- gas-phase dissociative ionization e⁻ + GeH(OMe) → Ge(OMe) + H⁺ + 2 e⁻: PBE0-D3(BJ)//ωB97X-D3(BJ) (remark: not checked against measurements) thermochemical onset at 0 K 16.44 eV
- Ge (Fd3̄m), He_i at the (111) ESF, defect charge of 0: PBEsol on rescaled r2SCAN geometries (VASP) (remark: not checked against measurements) ΔE_seg (most stable site in or adjacent to the fault, < 0 if bound) -0.246 eV
- InGaZnO₄ (P2/m), Sb incorporated on the Ga sublattice (Sb_Ga), ordered cations, spin moment of 0 μB in the +2 charge state and 1 μB in the +1 charge state: DD-r2SCAN (remark: one charge is never the lowest (negative U); such values missed their lab check) vertical photoionization energy for electron emission from charge state +1 2.27 eV, vertical emission energy for radiative hole capture at charge state +1 1.81 eV
- the reaction Ti(NH2)I4* → Ti(NH)I4* + H* on N/Ti-terminated TiN(100): harmonic transition-state theory on optB88-vdW//rev-vdW-DF2 (remark: the same calculation in rev-vdW-DF2 missed its lab check on barriers) log10 kf(200 °C) in s⁻¹ 0.9, log10 kf(300 °C) in s⁻¹ 3.0, log10 kf(400 °C) in s⁻¹ 4.5, log10(k_rev/s⁻¹) at 300 °C, per site at unit coverages 6.8